Simulation summary

Co2AgCu (R-3m) by PET-OMat-S (machine-learned potential) (remark: without LO-TO splitting) => highest zone-center phonon frequency 251 cm⁻¹
tetragonal Cu5Ag2 (I4/mmm, no. 139), (1 0 0)-oriented surface, film thickness 4.1 Å by BLYP (remark: doubtful: it includes the strain energy of another functional's geometry) => surface energy 1.05 J/m²
Na2TlBiI6 (R3), neutral I vacancy (site 1 of 2), 30-atom cell by DD-r²SCANH => calculated widest gap near the Fermi level 2.369 eV, calculated gap between filled and empty levels 2.369 eV, net spin moment of the cell 1 μB, largest spin moment on one atom 0.416 μB
monoclinic Al3Ga3P4As2 (Cm, no. 8), neutral Ga_{As} center (site 2 of 2), 36-atom simulation cell by DFT (r2SCAN) => mean outward shift of the defect site's first shell of neighbours 0.027 Å, largest shift of a host atom 0.117 Å
LaAuZn2Ge (I4mm), (100) surface, 8.5 Å film by DFT (PBEsol) => work function 3.60 eV
rhombohedral Ti2Te2P (R-3m, no. 166) by DFT-LDA (remark: doubtful: it includes the strain energy of another functional's geometry) => formation energy -0.98 eV per atom
tetragonal Rh11CdTa4 (P4/mmm, no. 123), middle pair by TM (remark: doubtful: it includes the strain energy of another functional's geometry) => interaction energy of the pair (negative for attraction) 0.039 eV
YZnAsO (R-3m), (11-20) surface, 7.8 Å film by SOGGA => electron affinity 2.96 eV
tetragonal Cu2BeBr4 (I-42m, no. 121), (1 0 0)-oriented surface, film thickness 11.2 Å by sX-LDA => electron affinity 3.40 eV
CsK4H5 (C2/m) by PET-OMAD-S+D3(BJ) (machine-learned potential) => shear modulus (Hill average) 10.09 GPa, Young's modulus (Hill average) 24.20 GPa, Poisson's ratio (Hill average) 0.200, longitudinal speed of sound in a polycrystal 3.485 km/s, transverse speed of sound in a polycrystal 2.135 km/s, elastic Debye temperature 250.1 K
hexagonal GaPd2Ba (P6_3/mmc, no. 194), (10-10)-oriented surface, film thickness 7.6 Å by hybrid DFT (HSE06) (remark: doubtful: it includes the strain energy of another functional's geometry) => surface energy 0.96 J/m²
rhombohedral LaRb3Cl6 (R-3, no. 148) by HSE12s => calculated widest gap near the Fermi level 6.718 eV, calculated gap between filled and empty levels 6.718 eV
trigonal AlB2As3 (P3m1, no. 156) by hybrid DFT (HSE06) => calculated widest gap near the Fermi level 1.011 eV, calculated gap between filled and empty levels 1.011 eV
tetragonal ZnAu2Y3 (P4/mmm, no. 123) by r²SCAN+SOC => formation energy -0.78 eV per atom
hexagonal Mo3RbSe3 (P6_3/m, no. 176), (0001)-oriented surface, film thickness 6.7 Å by r²SCAN+D3(BJ)-ATM => surface energy 1.04 J/m²
monoclinic sodium antimony disulfide, (0 0 1)-oriented surface, film thickness 5.7 Å by DFT-LDA => electron affinity 4.18 eV